DFT results

We ran HSE06 hybrid DFT on monoclinic TiRb3Br6 (#14) and found that its calculated energy gap is 2.75 eV.
When monoclinic Zn2CdTe3 (#9) is calculated with HSE06 hybrid DFT, the calculated energy gap is 2.01 eV.
When trigonal Nb3Cu2S6 (#156) is calculated with HSE06 hybrid DFT, the calculated energy gap is 0.00 eV.
When monoclinic ZnN2H4Te (#4) is calculated with HSE06 hybrid DFT, the calculated energy gap is 3.37 eV.
When CoN2F2 (P-3m1) is calculated with HSE06 hybrid DFT, the calculated energy gap is 5.20 eV.
When orthorhombic Mg2SrO3 (#71) is calculated with GW (G₀W₀@r2SCAN), the calculated energy gap is 6.06 eV.
When C9H4MnN2O4 (P21/c) is calculated with HSE06 hybrid DFT, the calculated energy gap is 3.93 eV.
When triclinic TiMn7Ca7SrO21 (#1) is calculated with HSE06 hybrid DFT, the calculated energy gap is 0.00 eV.